Ti2NbSb, (110) film, about 10 Å thick (on the ordered crystal's own axes), with Bi for the outermost Sb; PBEsol; density of states within about 0.2 eV of the Fermi level: 0.937 states/eV per atom
CoPtCu4 intermetallic (P-3m1, No. 164), (10-10) surface, 9.0 Å film; LDA; density of states within about 0.2 eV of the Fermi level: 0.724 states/eV per atom; spin polarisation near the Fermi level: -40.44 %; largest spin moment on one atom: 1.585 μB
CoTeI (Pmmn, No. 59); r2SCAN+rVV10; formation energy: -0.3 eV per atom
nickel tin antimonide (Ni15Sn4Sb) (P4/mmm, No. 123); PBEsol; elastic constant C44: 106.6 GPa; Poisson's ratio (Hill average): 0.296
niobium carbide (Nb2C) (P-3m1, No. 164), Bi atom occupying a Nb lattice site (Bi_Nb), 1 in 18; r²SCAN; density of states within about 0.4 eV of the Fermi level: 0.368 states/eV per atom
SnSiGe4C2 (Pm); r²SCAN; volume: 17 Å³ per atom
LaIr6Sn4 intermetallic (P-6m2, No. 187), neutral Ar interstitial (Ar_i), 33-atom cell, from the pure elements; r²SCAN; formation energy: 7.4 eV
Sc2AsPO8 (Amm2, No. 38); r²SCAN; shear modulus (Hill average): 56.91 GPa; Young's modulus (Hill average): 141.9 GPa; energy of mixing from ScPO4 and ScAsO4 in the Cmcm structure: 7.275 meV/atom; Poisson's ratio (Hill average): 0.247; longitudinal speed of sound in a polycrystal: 6.815 km/s; transverse speed of sound in a polycrystal: 3.951 km/s